Crystal & Space group & Method & Density [g cm⁻³] & Formation energy ΔEcp relative to the most competing phases [meV atom⁻¹] & Cohesion energy [eV/atom] & DOS at EF [per eV per atom] \\
\hline
KPdAgAs2 & Cmcm & r2SCAN+rVV10 & 6.09 & 109 & 3.24 & 0.09 \\